{"formula": "Ba3Mn2O8", "sg": "R-3m", "xc": "r2SCAN+U", "E_form [eV per atom]": -2.5}